An ordered monolayer of the phosphonic acid C18H39O3P (R-PO(OH)2 → RPO3* + H2, R = octadecyl) on clean copper (111) surface (3.64 × 10¹⁴ molecules/cm², 1 per cell) was studied in optB88-vdW on rev-vdW-DF2 geometries (remark: this kind of calculation missed its lab check; such changes were mostly too negative; noisy by about 0.05 eV), where its change in work function on coating equals -0.75 eV.